DFT results

formula & space group & system & method & remark & CQ(¹¹⁵In) [MHz] & integrated spin magnetization in the atom's Voronoi volume [electrons] \\
\hline
bixbyite In2O3 & - & point defect Zn_In, charge 0, spin 1/2, on the In site with 6 O at a mean 2.19 Å, about C2 symmetry, nucleus: In with 6 O at 2.12 to 2.24 Å, 2.24 Å from the atom with the most spin, mean of 2 alike & r2SCAN on HSE06 geometries & a lower, rearranged state exists & 139 & -0.003 \\
InGaZnO4 & P2/m, #10 & Vac_In-Vac_O, Ga and Zn ordered in rows, charge 0, spin 1/2, on the In site with 6 O at a mean 2.19 Å and the O site with 3 In and 1 Zn at a mean 2.12 Å, about Cs symmetry, nucleus: In with 6 O at 2.09 to 2.26 Å, 2.22 Å from the atom with the most spin, mean of 2 alike & PBEsol on HSE06 geometries & - & 136 & -0.004 \\